Computed values

## amorphous SiO2 with 4.1 OH per nm², reaction O-[C5H15N2Si]* + Hf(NMe2)4 → O-Hf(NMe2)3* + [C5H15N2Si]NMe2 (Hf(NMe2)4 = tetrakis(dimethylamido)hafnium) at a full inhibitor layer of tris(dimethylamino)(methyl)silane (bound by SiMe(NMe2)3 + H* → SiC5H15N2* + C2H7N; 1.4 per nm²), 1.45 nm² cell, gas at 10 Pa
transition-state theory on r²SCAN+rVV10 results
remark: not checked against measurements; from a constrained structure, not a true saddle; one patch of a glass that a learned potential made; the slab has a lower form; the true top may be higher; with estimated vibrations
log10 of the frequency factor for reaction of the adsorbed molecule in s⁻¹ at 250 °C: 9.6
log10 of the first-order rate constant for reaction of the adsorbed species, in s⁻¹, at 250 °C: -5.1

## one N atom replacing one O atom in a-InGaZnO4, avg. over sites
r2SCAN meta-GGA results
remark: a learned potential made the glass; not checked against measurements, and a related check on crystals missed; a single hole may be bound too weakly
defect correlation energy U_eff: 0.43 eV

## CH3NC(CH3)NCH on Ru(10-11)
r²SCAN+rVV10//rev-vdW-DF2 results
remark: the same calculation in rev-vdW-DF2 missed its lab check
formation energy E_f with respect to gaseous CH4, NH3 and H2: 2.93 eV

## freestanding (001)-oriented HfO2 thin film 6 cation layers thick, cut from the ferroelectric orthorhombic Pca2_1 phase, polar axis c, with 1 × (O²⁻ added on the positive face and O²⁻ taken off on the negative face) per 26 Å² cell, faces named by its polarization as cut
LDA on r²SCAN+rVV10 geometries results
remark: not checked against measurements
parent bulk phase energy with the monoclinic (P21/c) bulk set to zero: 48.6 meV per cation